Relaxed structures from a DFT study of Si on Al's site next to Y on Al's site in Al2O3 (R-3c)

They can include metastable forms and reference structures, such as a clean host or a free molecule. Learned potentials proposed many of the starting structures, and made any amorphous part.

A periodic cell (Al74O114SiY, charge +1), relaxed in r2SCAN:
190
Lattice="4.7594 10.9914 -4.332 7.1392 -9.6175 -4.332 -11.8986 -1.3739 -4.332" pbc="T T T"
O -0.73 -1.487 -11.901
O 1.651 0.115 -11.929
O -0.909 1.378 -11.934
Al -0.003 0.004 -11.078
Al 0.015 -2.741 -10.578
Al -2.383 1.373 -10.593
Al 2.379 1.374 -10.592
O 3.112 -2.861 -9.756
O -4.016 -1.259 -9.76
O 5.477 -1.257 -9.756
O -1.448 0.006 -9.756
O 3.295 0.002 -9.753
O -4.025 1.265 -9.753
O 0.733 1.267 -9.753
O -1.655 2.856 -9.756
O 3.109 2.853 -9.753
O -1.646 -5.375 -9.746
O -3.836 -4.109 -9.736
O 0.926 -4.119 -9.739
O -1.639 -2.853 -9.749
O 0.747 -1.245 -9.731
O 5.463 1.269 -9.731
O -3.835 4.114 -9.744
O 0.928 4.097 -9.731
O -1.651 5.378 -9.739
Al -4.773 -5.472 -8.889
Al 0.003 -5.493 -8.905
Al -2.367 -1.371 -8.912
Al 2.403 -1.383 -8.926
Al 7.129 -1.365 -8.912
Al -4.749 2.743 -8.902
Al -0.02 2.732 -8.926
Al 4.755 2.773 -8.926
Al -2.38 6.865 -8.905
Al -4.76 -8.219 -8.413
Al -2.376 -4.125 -8.422
Al 2.372 -4.115 -8.423
Al -4.736 -0.007 -8.42
Al 0.008 0.012 -8.423
Al 4.744 0.001 -8.423
Al 9.519 0.005 -8.422
Al -2.371 4.124 -8.423
Al 2.386 4.108 -8.423
Al -4.781 8.231 -8.413
O -0.926 -9.619 -7.597
O -3.106 -8.358 -7.597
O -5.495 -6.758 -7.562
O -0.733 -6.773 -7.602
O -3.303 -5.495 -7.569
O 1.457 -5.494 -7.584
O -5.497 -4.242 -7.577
O -0.725 -4.24 -7.586
O 4.007 -4.218 -7.576
O -3.081 -2.643 -7.58
O 1.647 -2.605 -7.593
O 6.403 -2.622 -7.587
O -5.593 -1.437 -7.602
O -0.906 -1.365 -7.586
O 3.83 -1.381 -7.6
O 8.588 -1.346 -7.58
O -7.521 -0.106 -7.563
O -3.093 -0.113 -7.587
O 6.393 -0.102 -7.586
O -5.429 1.502 -7.573
O -0.732 1.495 -7.6
O 8.793 1.493 -7.586
O 6.191 2.729 -7.593
O -3.278 2.76 -7.576
O -5.486 4.007 -7.577
O -0.701 3.998 -7.593
O 4.039 4.007 -7.6
O 8.788 4.009 -7.584
O -7.857 5.604 -7.577
O -3.108 5.607 -7.584
O 1.65 5.588 -7.586
O -5.679 6.864 -7.562
O -0.931 6.869 -7.586
O -3.12 8.142 -7.602
O 1.683 -0.016 -7.533
O 3.93 1.466 -7.533
O 1.524 2.671 -7.533
Al -7.145 -6.871 -6.739
Al -2.375 -6.87 -6.746
Al 2.38 -6.864 -6.739
Al -4.723 -2.78 -6.743
Al -0.006 -2.752 -6.744
Al 4.759 -2.743 -6.746
Al 9.527 -2.7 -6.743
Al -7.051 1.423 -6.713
Al -2.376 1.371 -6.746
Al 7.144 1.371 -6.744
Al -4.756 5.492 -6.739
Al -0.001 5.502 -6.744
Al 4.754 5.493 -6.746
Al -2.383 9.613 -6.746
Si 2.379 1.374 -6.645
Al 0 -5.493 -6.261
Al 4.73 -5.47 -6.254
Al -7.061 -1.372 -6.253
Al -2.382 -1.383 -6.263
Al 2.382 -1.39 -6.266
Al 7.147 -1.37 -6.263
Al -9.561 2.815 -6.253
Al -4.723 2.759 -6.254
Al -0.016 2.754 -6.266
Al 4.772 2.758 -6.266
Al 7.13 6.832 -6.254
Al -2.379 6.868 -6.261
Al 2.372 6.875 -6.263
Al 2.365 -9.608 -6.246
Al -4.762 -5.513 -6.246
O -8.799 -1.45 -5.505
O 3.139 0.129 -5.504
O -8.624 1.349 -5.505
O 0.921 1.338 -5.504
O 3.077 2.655 -5.504
O 3.103 -8.13 -5.407
O 0.92 -6.866 -5.424
O 5.67 -6.862 -5.417
O -1.651 -5.619 -5.424
O 3.1 -5.606 -5.412
O 7.842 -5.582 -5.37
O -8.792 -4.024 -5.417
O -4.032 -4.025 -5.417
O 0.727 -4.017 -5.421
O 5.476 -4.001 -5.409
O -6.212 -2.758 -5.414
O -1.462 -2.763 -5.428
O 3.293 -2.743 -5.411
O -4.021 -1.494 -5.404
O 0.72 -1.506 -5.438
O 5.493 -1.492 -5.431
O -6.376 0.121 -5.37
O -1.66 0.109 -5.431
O -3.824 1.379 -5.409
O 5.702 1.377 -5.438
O -6.399 2.642 -5.417
O -1.643 2.641 -5.411
O -4.026 4.239 -5.412
O 5.487 4.224 -5.411
O 0.715 4.25 -5.438
O -1.464 5.5 -5.421
O 3.304 5.504 -5.431
O 5.486 6.743 -5.409
O 0.717 6.769 -5.428
O 3.095 8.35 -5.404
O 0.909 9.625 -5.417
Al 4.755 -8.242 -4.573
Al -2.384 -4.135 -4.58
Al 2.369 -4.129 -4.57
Al -0.045 -0.06 -4.601
Al -9.52 0 -4.572
Al -4.733 -0.001 -4.557
Al 4.833 -0.009 -4.601
Al -2.381 4.134 -4.57
Al 2.35 4.19 -4.601
Al 4.745 8.22 -4.557
Al 2.377 -6.879 -4.091
Al -0.019 -2.766 -4.088
Al -4.765 -2.75 -4.09
Al 4.75 -2.748 -4.093
Al -7.118 1.362 -4.081
Al -2.376 1.382 -4.093
Al -0.007 5.52 -4.088
Al 4.763 5.488 -4.093
Y 2.379 1.374 -3.67
O -0.932 -4.135 -3.255
O -0.828 -1.309 -3.27
O 4.012 -1.233 -3.28
O -0.695 1.263 -3.28
O 3.82 4.091 -3.28
O 1.66 5.493 -3.27
O 1.648 -5.412 -3.244
O 3.833 -4.123 -3.245
O -3.129 -2.881 -3.248
O 1.635 -2.92 -3.241
O -5.488 -1.262 -3.237
O 1.288 -0.305 -3.231
O -3.305 0.011 -3.245
O -5.486 1.268 -3.23
O -3.108 2.863 -3.245
O 1.471 3.158 -3.231
O -0.967 4.165 -3.241
Al 2.378 -1.475 -2.381
Al -2.426 -1.39 -2.411
Al -0.088 2.799 -2.381
Al -0.038 -0.07 -1.921
O 0.763 1.475 -1.173
O -1.663 -0.112 -1.082
O 0.912 -1.409 -1.039

A periodic cell (Al74O114SiY, charge -1), relaxed in r2SCAN:
190
Lattice="4.7594 10.9914 -4.332 7.1392 -9.6175 -4.332 -11.8986 -1.3739 -4.332" pbc="T T T"
O -0.734 -1.487 -11.922
O 1.652 0.11 -11.896
O -0.919 1.37 -11.9
Al -0.001 -0.014 -11.061
Al -0.008 -2.758 -10.593
Al -2.374 1.375 -10.579
Al 2.379 1.374 -10.556
O -3.821 -4.139 -9.755
O 3.092 -2.875 -9.763
O -4.029 -1.274 -9.754
O 0.714 -1.287 -9.783
O 5.506 -1.262 -9.759
O -1.467 -0.017 -9.76
O 5.516 1.261 -9.783
O -1.656 2.88 -9.763
O 0.908 4.146 -9.783
O -1.648 -5.381 -9.733
O 0.908 -4.132 -9.748
O -1.656 -2.863 -9.746
O 3.308 0.001 -9.739
O -4.019 1.261 -9.734
O 0.727 1.255 -9.739
O 3.103 2.864 -9.739
O -3.826 4.134 -9.742
O -1.653 5.4 -9.748
Al -4.755 -5.5 -8.903
Al -0.003 -5.495 -8.893
Al -2.39 -1.377 -8.909
Al 2.365 -1.392 -8.923
Al 7.146 -1.381 -8.909
Al 4.781 2.744 -8.923
Al -4.739 2.759 -8.9
Al -0.008 2.769 -8.923
Al -2.378 6.871 -8.893
Al -4.759 -8.244 -8.399
Al 2.376 -4.151 -8.425
Al -2.383 -4.123 -8.423
Al -4.778 0.007 -8.427
Al -0.02 -0.005 -8.416
Al 4.773 -0.014 -8.416
Al 9.521 -0.002 -8.423
Al -2.404 4.139 -8.425
Al 2.385 4.141 -8.416
Al -4.76 8.244 -8.399
O 3.867 -1.468 -7.674
O -0.825 1.506 -7.674
O 4.096 4.083 -7.674
O -0.923 -9.616 -7.564
O -3.111 -8.357 -7.564
O -5.489 -6.756 -7.58
O -0.734 -6.759 -7.568
O -3.301 -5.491 -7.589
O 1.452 -5.512 -7.579
O 4.038 -4.258 -7.588
O -5.487 -4.242 -7.576
O -0.738 -4.237 -7.577
O 1.637 -2.733 -7.566
O 6.435 -2.658 -7.588
O -3.129 -2.645 -7.586
O -5.699 -1.371 -7.578
O -0.956 -1.382 -7.581
O 8.614 -1.387 -7.586
O 1.582 -0.313 -7.632
O -3.14 -0.123 -7.588
O 6.433 -0.137 -7.581
O -5.508 1.492 -7.58
O 4.239 1.527 -7.632
O 8.797 1.48 -7.577
O -3.327 2.754 -7.588
O 6.308 2.784 -7.566
O 1.317 2.908 -7.632
O -5.486 4.022 -7.57
O 8.806 4.014 -7.579
O -0.806 4.07 -7.566
O -7.862 5.613 -7.576
O -3.12 5.62 -7.579
O 1.66 5.64 -7.581
O -5.684 6.868 -7.58
O -0.921 6.879 -7.577
O -3.107 8.136 -7.568
Al 4.785 -2.771 -6.751
Al -2.413 1.362 -6.751
Al 4.766 5.53 -6.751
Al -7.129 -6.868 -6.735
Al -2.391 -6.863 -6.729
Al 2.375 -6.88 -6.735
Al -4.772 -2.753 -6.739
Al -0.022 -2.752 -6.74
Al 9.529 -2.756 -6.739
Al -7.13 1.408 -6.702
Al 7.153 1.357 -6.74
Al -4.766 5.504 -6.735
Al 0.007 5.517 -6.74
Al -2.368 9.624 -6.729
Y 2.379 1.374 -6.423
Al 2.392 -9.62 -6.261
Al -4.764 -5.484 -6.261
Al 4.754 -5.506 -6.254
Al 2.386 -1.522 -6.301
Al -2.412 -1.384 -6.265
Al 7.164 -1.397 -6.265
Al -4.766 2.757 -6.254
Al -0.131 2.816 -6.301
Al 4.884 2.827 -6.301
Al 2.386 6.902 -6.265
Al 7.15 6.87 -6.254
Al -0.002 -5.502 -6.247
Al -7.134 -1.385 -6.221
Al -9.513 2.757 -6.221
Al -2.384 6.873 -6.247
O 3.342 -0.307 -5.5
O 0.443 1.38 -5.5
O 3.353 3.048 -5.5
O 3.123 -8.139 -5.416
O 0.943 -6.876 -5.431
O 5.678 -6.871 -5.399
O -1.661 -5.592 -5.427
O 3.113 -5.624 -5.41
O 7.868 -5.609 -5.397
O -8.788 -4.013 -5.399
O -4.032 -4.004 -5.414
O 0.721 -4.021 -5.402
O 5.508 -4.045 -5.419
O 3.327 -2.857 -5.434
O -6.216 -2.753 -5.401
O -1.469 -2.744 -5.422
O 5.561 -1.559 -5.4
O -8.783 -1.491 -5.376
O -4.054 -1.491 -5.423
O 0.723 -1.496 -5.398
O -6.412 0.112 -5.397
O -1.752 0.085 -5.4
O -8.596 1.383 -5.376
O -3.878 1.374 -5.419
O 5.692 1.374 -5.398
O -6.41 2.639 -5.399
O -1.758 2.668 -5.434
O -4.048 4.237 -5.41
O 0.723 4.243 -5.398
O 5.569 4.31 -5.434
O -1.463 5.507 -5.402
O 3.329 5.596 -5.4
O 0.738 6.765 -5.422
O 5.508 6.793 -5.419
O 3.115 8.377 -5.423
O 0.927 9.615 -5.414
Al 4.759 -8.246 -4.561
Al -2.377 -4.112 -4.577
Al 2.379 -4.146 -4.568
Al 4.799 -0.076 -4.593
Al -4.766 -0.002 -4.571
Al -0.086 0.003 -4.593
Al -2.401 4.134 -4.568
Al 2.425 4.194 -4.593
Al 4.76 8.25 -4.571
Al -9.519 0 -4.534
Al 2.407 -6.858 -4.093
Al 4.76 -2.774 -4.096
Al -4.759 -2.745 -4.091
Al 0.015 -2.736 -4.095
Al -7.14 1.373 -4.067
Al -2.402 1.386 -4.096
Al 0.002 5.476 -4.095
Al 4.781 5.509 -4.096
Si 2.379 1.374 -3.815
O 1.668 -5.365 -3.256
O -0.916 -4.09 -3.256
O -3.106 -2.838 -3.254
O -5.485 -1.266 -3.258
O 3.846 -4.131 -3.238
O 1.666 -2.846 -3.248
O 4.057 -1.292 -3.198
O -0.718 -1.249 -3.246
O -3.31 0.002 -3.244
O -5.487 1.261 -3.248
O -0.768 1.253 -3.198
O -3.121 2.855 -3.238
O -0.918 4.101 -3.248
O 3.849 4.159 -3.198
O 1.657 5.368 -3.246
O 1.477 0.031 -3.133
O 3.994 1.264 -3.133
O 1.667 2.827 -3.133
Al -2.378 -1.361 -2.407
Al 2.404 -1.4 -2.37
Al -0.035 2.739 -2.37
Al -0.012 0.001 -1.889
O 0.923 -1.373 -1.065
O -1.656 -0.111 -1.069
O 0.72 1.482 -1.044
